Task: estimate the r2SCAN meta-GGA result for cleavage fracture on a (10-10) plane decorated with B_Ga substitutional defects in GaN (space group P6₃mc, no. 186) (hexagonal wurtzite, boron sheet concentration 1.51 atoms per nm² or 1 for every 4 primitive 2D cells, uncharged cell, split between atomic planes spaced 1.84 Å, each surface exposing both Ga and N) (remark: not checked against measurements).
Answer: change in work of separation per B solute atom vs. the undoped crystal, without surface relaxation 0.20 eV, σ_max of the rigid traction–separation curve 38.2 GPa and relative change in peak traction with respect to the pure crystal 2.2 %